Compound & Symmetry & Method & Enthalpy of formation [eV per atom] \\
\hline
NaLiTaNbS$_{6}$ & R3, no. 146 & DFT-PBEsol & -0.94 \\